According to hybrid DFT (HSE06), W at the Hf position next to Si at the Hf position in monoclinic HfO$_2$ (charge -2, spin 1, about C1 symmetry, nucleus: O with 1 Si at 1.67 Å, 1 Hf at 2.15 Å and 1 W at 2.15 Å, 2.15 Å from the atom with the most spin) (remark: may be spin-contaminated) has a net p spin on the atom (in its PAW sphere) of -0.038 electrons.
At the hybrid DFT (HSE06) level, Pt at the Al position in wurtzite AlN in P6$_3$mc (charge +1, spin 1, about C3v symmetry, nucleus: N with 3 Al at 1.94 Å and 1 Pt at 2.03 Å, 2.03 Å from the atom with the most spin) shows a net p spin on the atom (in its PAW sphere) of 0.014 electrons.
According to hybrid DFT (HSE06), Cu at the Y position in cubic Y$_2$O$_3$ (charge +2, spin 1, on the Y site with 6 O at a mean 2.28 Å, about C1 symmetry, nucleus: O with 4 Y at 2.24 to 2.33 Å, 2.8 Å from the atom with the most spin) (remark: a lower, rearranged state exists) has a net p spin on the atom (in its PAW sphere) of 0.033 electrons.
At the hybrid DFT (HSE06) level, Zn at the Al position next to Y at the Al position in corundum (Al$_2$O$_3$) (charge +1, spin 1, about C1 symmetry, nucleus: O with 4 Al at 1.86 to 2.00 Å, 4.7 Å from the atom with the most spin) shows a net p spin on the atom (in its PAW sphere) of 0.060 electrons.
According to hybrid DFT (HSE06), N at the O position next to Al at the Ge position in hexagonal GeO$_2$ (charge +1, spin 1/2, about C1 symmetry, nucleus: O with 1 Al at 1.70 Å and 1 Ge at 1.71 Å, 2.56 Å from the atom with the most spin) has a net p spin on the atom (in its PAW sphere) of 0.011 electrons.
At the hybrid DFT (HSE06) level, Cd at the Zr position in m-ZrO$_2$ (charge -1, spin 1/2, about C1 symmetry, nucleus: O with 2 Zr at 2.10 to 2.15 Å, 1 O at 2.39 Å and 1 Cd at 2.48 Å, with the most spin) (remark: this charge is never the stable one) shows a net p spin on the atom (in its PAW sphere) of 0.600 electrons.
At the hybrid DFT (HSE06) level, Hf on Ga's site next to Zn on Ga's site in β-Ga2O3 in C2/m (charge +1, spin 1/2, on the Ga site with 4 O at a mean 1.84 Å and the Ga site with 6 O at a mean 2.00 Å, about C1 symmetry, nucleus: O with 2 Ga at 1.90 to 2.02 Å and 1 Zn at 1.98 Å, with the most spin) shows a net p spin on the atom (in its PAW sphere) of 0.577 electrons.
According to hybrid DFT (HSE06), Mg at the Ti position next to F at the O position in antiferrodistortive SrTiO$_3$ (charge 0, spin 1/2, on the O site with 4 Sr and 2 Ti at a mean 2.49 Å, about C1 symmetry, nucleus: O with 1 Ti at 2.02 Å, 1 Mg at 2.04 Å and 3 Sr at 2.72 to 2.83 Å, with the most spin) (remark: this charge is never the stable one; some of the distortion may be the host's own) has a net p spin on the atom (in its PAW sphere) of 0.598 electrons.
At the hybrid DFT (HSE06) level, Ti at the Si position next to Al at the Si position in β-Si$_3$N$_4$ (charge 0, spin 1/2, about C1 symmetry, nucleus: N with 3 Si at 1.74 to 1.76 Å, 2.8 Å from the atom with the most spin) shows a net p spin on the atom (in its PAW sphere) of 0.088 electrons.
At the hybrid DFT (HSE06) level, B on N's site in BN in F-43m (charge 0, spin 1, about Cs symmetry, nucleus: N with 4 B at 1.56 to 1.57 Å, 2.53 Å from the atom with the most spin, mean of 2 alike) (remark: the ground state is unsure) shows a net p spin on the atom (in its PAW sphere) of 0.035 electrons.
According to hybrid DFT (HSE06), Ni at the La position in A-type La$_2$O$_3$ (charge +1, spin 2, about Cs symmetry, nucleus: O with 1 Ni at 1.87 Å and 3 La at 2.52 to 2.62 Å, 1.87 Å from the atom with the most spin) (remark: a lower, rearranged state exists) has a net p spin on the atom (in its PAW sphere) of 0.192 electrons.
At the hybrid DFT (HSE06) level, Mo at the Ga position in wurtzite GaN (charge +2, spin 1/2, about Cs symmetry, nucleus: N with 1 Mo at 1.91 Å and 3 Ga at 2.01 to 2.05 Å, 1.91 Å from the atom with the most spin, mean of 2 alike) shows a net p spin on the atom (in its PAW sphere) of 0.004 electrons.
According to hybrid DFT (HSE06), Mg at the Zn position next to Li at the Zn position in InGaZnO$_4$ in P2/m (Ga and Zn ordered in rows, charge 0, spin 1/2, about C1 symmetry, nucleus: O with 1 Ga at 1.91 Å, 1 Li at 2.03 Å and 1 Zn at 2.03 Å, with the most spin) has a net p spin on the atom (in its PAW sphere) of 0.678 electrons.
According to hybrid DFT (HSE06), interstitial H next to interstitial H in ZrSiO4 in I41/amd (charge -1, spin 1/2, about C1 symmetry, nucleus: O with 1 Si at 1.61 Å and 2 Zr at 2.18 to 2.27 Å, 2.27 Å from the atom with the most spin) (remark: this charge is never the stable one) has a net p spin on the atom (in its PAW sphere) of 0.002 electrons.
At the hybrid DFT (HSE06) level, a F interstitial next to Hf at the In position in bixbyite In$_2$O$_3$ (charge +1, spin 1/2, on the In site with 6 O at a mean 2.19 Å, about C1 symmetry, nucleus: O with 1 Hf at 2.12 Å, 2 In at 2.13 to 2.34 Å and 1 F at 2.23 Å, with the most spin) (remark: a lower, rearranged state exists) shows a net p spin on the atom (in its PAW sphere) of 0.687 electrons.